DFT results

ScInO3 in R3c, neutral Cu interstitial, 40-atom cell, from the pure elements by GGA-PBE (remark: doubtful: it includes the strain energy of another functional's geometry) -> defect formation energy 4.30 eV
AuCu5 in P2/m, (001) surface, 12.8 Å film by GGA-PBE -> surface energy 1.43 J/m2
YInN2 in I41/amd, (001) surface, 4.6 Å film by WC (remark: doubtful: it includes the strain energy of another functional's geometry) -> surface energy 1.08 J/m2
alpha-cristobalite silicon(IV) oxide in P43212, (001) face, 7.1 Å thick film by LDA -> ionization energy 8.36 eV; vs expt.: SiO2 (amorphous): ionisation energy = 9.4 eV
WGeSi in Cmcm by GGA-PBE -> lattice constant a 4.655 Å, lattice constant b 8.075 Å, lattice constant c 4.646 Å, density 10.82 g/cm³, mean distance to the nearest neighbour 2.651 Å, shortest distance between two atoms 2.651 Å
Mn3Fe3GaAs in P-4m2 by GGA-PBEsol -> density of states within about 0.4 eV of the Fermi level 0.754 states/eV per atom, spin polarisation near the Fermi level -2.02 %, largest spin moment on one atom 2.165 μB
ordered Mg0.375Cd0.125Zn0.5O in R-3m by SevenNet-l3i5 (machine-learned potential) -> elastic Debye temperature 475.4 K
Al2Nb3TiC2 in P3m1, nitrogen substitutional on carbon (N_C) (next to 3 Nb and 3 Ti), 1 of 8 replaced by PET-OMat-S (machine-learned potential) -> substitution energy -1.46 eV
Hg2ZnMg3O6 in C2 by HSE (remark: doubtful: it includes the strain energy of another functional's geometry) -> energy of mixing from MgZnO2 and MgHgO2 in the P-4m2 structure 8.876 meV/atom
ordered Ga0.5Al0.5As0.75P0.25 in Pm by LDA -> energy of mixing from GaAlAs2 and GaAlP2 in the Pmc21 structure 4.586 meV/atom
Hf4ZrSe10 in C2/m, sheet, 2 layers by LAK -> ionization energy 5.94 eV
SnTiSrBaO6 in Pmmm by GGA-PBEsol -> mean distance from Sn to its 6 nearest neighbours 2.046 Å